Simulation summary

A two-dimensional crystal of VSn3SSe7 (#6) (1 monolayer) was studied in r²SCAN+D3(BJ), where its energy of formation equals -0.4 eV per atom.
Within MACE-MPA-0 (machine-learned potential), Cr3MoFe16Rh4 (#215) is found to have a bulk modulus of 185 GPa.
Neutral H at an interstitial site in Zr6ZnSb2 (#157) (27-atom supercell, referenced to the pure elements) was studied in r²SCAN+SOC (remark: doubtful: it includes the strain energy of another functional's geometry), where its defect formation energy equals -0.8 eV.
Within r²SCAN, a (10-10) slab of Mn2ZnC (#194) (4.9 Å thin film) is found to have a surface energy of 1.9 J/m².
Ga3SiCP2N (#6) was studied in GGA-PBEsol, where its bulk modulus equals 129 GPa.
Sr4Mg3Al (#123) was studied in GGA-PBEsol, where its bulk modulus equals 23 GPa.
La3IrAu (#63) was studied in GGA-PBEsol (remark: without LO-TO splitting), where its top optical phonon equals 149 cm⁻¹.
Within LDA, ScPd14Ag (#123) is found to have a density of states within about 0.4 eV of the Fermi level of 1.246 states/eV per atom.
Within mBEEF, a (100) slab of K2PtSb2 (#63) (6.9 Å thin film) (remark: doubtful: it includes the strain energy of another functional's geometry) is found to have a surface energy of 0.1 J/m².
Within HISS, a neutral Mg-on-Sn antisite in MgLaSn (P63/mmc) (36-atom cell) is found to have a density of states within about 0.4 eV of the Fermi level of 0.427 states/eV per atom.
Within AM05, CrP4 (C2/c) is found to have a theoretical band gap of 0.0 eV.
Within r²SCAN-L, ZrZnGa2 (P4/mmm) is found to have a density of states within about 0.4 eV of the Fermi level of 0.260 states/eV per atom.